Computed values

At the hybrid DFT (HSE06) level, YSc2HfS6 (R3, #146) shows a calculated energy gap of 0.0 eV.